Calculated properties

Q: What does GGA-PBEsol give for cubic Y3ErNi4Sb4 (P-43m, #215)?
A: The formation energy per atom is -0.93 eV/atom.

Q: What does SevenNet-l3i5 (machine-learned potential) give for rhombohedral ordered Sn0.25Ge0.75 (R3m, #160)?
A: The formation energy per atom is 0.02 eV/atom.

Q: What does GGA-PBE give for HfZrTiN3 (I4mm)?
A: The formation energy per atom is -1.73 eV/atom.

Q: What does GGA-PBE give for GeSnSiN4 (I212121) (remark: doubtful: it includes the strain energy of another functional's geometry)?
A: The formation energy per atom is -0.14 eV/atom.

Q: What does DFT-LDA give for tetragonal BaMnGe (P4/nmm, #129) (remark: doubtful: this method may have relaxed the cell to another structure than the given one)?
A: The formation energy per atom is -0.21 eV/atom.

Q: What does TPSS give for monoclinic ordered In0.5Ga0.5AlO3 (Cm, #8) (remark: doubtful: it includes the strain energy of another functional's geometry)?
A: The formation energy per atom is -2.39 eV/atom.

Task: estimate the GGA-PBE result for Sc2InAl2N5 (Cm).
Answer: formation energy per atom -1.05 eV/atom

Q: What does DFT-LDA give for BiSbSe2Te (R3m) (remark: doubtful: it includes the strain energy of another functional's geometry)?
A: The formation energy per atom is -0.22 eV/atom.

Q: What does GGA-PBE give for spinel MnIn2O4 (remark: not the ground state; doubtful: it includes the strain energy of another functional's geometry)?
A: The formation energy per atom is -1.59 eV/atom.

Task: estimate the GGA-PBE result for 6R-CaGe2 (R-3m, #166) (remark: doubtful: it includes the strain energy of another functional's geometry).
Answer: formation energy per atom -0.48 eV/atom

In experiments on MnAs (P63/mmc), the formation enthalpy is -56.9 kJ/mol, or -0.295 eV/atom (298.15 K).
Task: estimate the PET-OMat-S (machine-learned potential) result for orthorhombic MnAs (Pnma, #62).
Answer: formation energy per atom -0.29 eV/atom

Task: estimate the MACE-MPA-0 (machine-learned potential) result for monoclinic Pt2Co3Ni3 (C2/m, #12).
Answer: formation energy per atom -0.03 eV/atom

Task: estimate the PET-OMat-S (machine-learned potential) result for PtPd3Si4 (Cmc21).
Answer: formation energy per atom -0.57 eV/atom

In experiments on NiSi2 (Fm-3m), the formation enthalpy is -86.5 kJ/mol (298 K).
Q: What does GGA-PBEsol give for NiSi2 (Fm-3m) (remark: doubtful: it includes the strain energy of another functional's geometry)?
A: The formation energy per atom is -0.44 eV/atom.

Task: estimate the PBE+D3 result for In6Sb2AsP3 (P31m) (remark: doubtful: it includes the strain energy of another functional's geometry).
Answer: formation energy per atom -0.15 eV/atom

Q: What does r²SCAN give for hexagonal Zr3Ru3VSi2 (P-62m, #189) (remark: doubtful: it includes the strain energy of another functional's geometry)?
A: The formation energy per atom is -0.77 eV/atom.

Task: estimate the GGA-PBE result for monoclinic Be3ZnSTeSe2 (Cm, #8).
Answer: formation energy per atom -0.66 eV/atom

Q: What does GGA-PBEsol give for monoclinic ScIn3Si4O14 (C2, #5)?
A: The formation energy per atom is -2.58 eV/atom.

Task: estimate the rev-vdW-DF2 result for monoclinic ZrPt2Se3Te3 (Cm, #8).
Answer: formation energy per atom -0.59 eV/atom

In the lab, TaSi2 (P6222) shows a formation enthalpy of -119.2 kJ/mol (298 K).
Q: What does revTPSS give for hexagonal TaSi2 (remark: doubtful: it includes the strain energy of another functional's geometry)?
A: The formation energy per atom is -0.62 eV/atom.

Q: What does r²SCAN give for orthorhombic ordered PbHf0.5Zr0.5S3 (Pmc21, #26) (remark: doubtful: it includes the strain energy of another functional's geometry)?
A: The formation energy per atom is -1.36 eV/atom.

In experiments on TiSi (Pnma), the formation enthalpy is -159 kJ/mol.
Q: What does r²SCAN give for orthorhombic TiSi (Cmmm, #65)?
A: The formation energy per atom is -0.54 eV/atom.

Q: What does rev-vdW-DF2 give for a sheet of BN (P-6m2) (1 layer)?
A: The formation energy per atom is -1.30 eV/atom.

Q: What does r2SCAN+D4 give for monoclinic ordered In0.5Al0.25Ga0.25P (Cm, #8)?
A: The formation energy per atom is -0.48 eV/atom.